clean AlN(0001)-(2×2) surface with Al adatoms, reaction H2O(g) → OH* + H* (dissociative adsorption; OH goes to the Al rest atom and H to the Al adatom) at an adatom and the nearest rest atom (bare Al and bare Al), in-plane supercell area of 1.00 nm² by r2SCAN+rVV10 -> zero-point correction to the barrier height measured from the adsorbed reactants -0.15 eV, zero-point energy correction to the transition-state energy relative to the separated reactants -0.07 eV, ΔZPE of adsorption prior to reaction 0.08 eV, zero-point correction to the reaction energy (from the separated reactants to the product) 0.00 eV
α-cristobalite SiO2(101) with 4.9 single silanols per nm², reaction O-HfCl3* + glycol → O-HfCl2(OCH2CH2OH)* + HCl (co-reactant's ligand exchange; following O-H* + HfCl4 → O-HfCl3* + HCl; the grafted Hf is bonded to one O and one OH of the surface), 1.63 nm² cell by r2SCAN+rVV10 -> ΔZPE‡ (transition state minus adsorbed state) -0.14 eV, zero-point energy correction to the transition-state energy relative to the separated reactants -0.07 eV, zero-point vibrational energy (ZPVE) correction to the adsorption energy of the reactant before it reacts 0.07 eV, ΔE_ZPE of the overall reaction, from separated reactants to separated products -0.10 eV
otherwise H-covered Si(001)-2×1, reaction SbH3(g) → SbH2* + H* (dissociative adsorption) at the two atoms of one dimer (bare Ge and bare Ge), 2.36 nm² cell by r2SCAN+rVV10 -> ΔZPE‡ (transition state minus adsorbed state) -0.04 eV, zero-point energy correction to the transition-state energy relative to the separated reactants 0.01 eV, zero-point vibrational energy (ZPVE) correction to the adsorption energy of the reactant before it reacts 0.05 eV, zero-point energy correction to the reaction energy from the separated reactants to the product 0.07 eV
unpassivated Ir(111) surface, reaction AlMe2(OiPr) → AlMe(OiPr)* + Me* (dissociative adsorption), A = 1.02 nm² per surface cell by r2SCAN+rVV10 -> ΔZPE‡ (transition state minus adsorbed state) -0.03 eV, zero-point energy correction to the transition-state energy relative to the separated reactants 0.00 eV, zero-point vibrational energy (ZPVE) correction to the adsorption energy of the reactant before it reacts 0.03 eV, zero-point energy correction to the reaction energy from the separated reactants to the product 0.00 eV